Task: estimate the HSE06 result for Li7NbAs4 (space group C2/c).
Answer: calculated direct gap Eg,dir 2.155 eV